Crystal, Space group, Method, Formation energy per atom [eV atom⁻¹]
Bi7Se11, "R-3m, no. 166", optB88-vdW, -0.34
CePmN2, "R-3m, no. 166", r2SCAN, -1.70
TaNi2Ru, "P4_2/mmc, no. 131", r2SCAN, -0.33
KLaFe4Co2, "Amm2, no. 38", r2SCAN, 0.47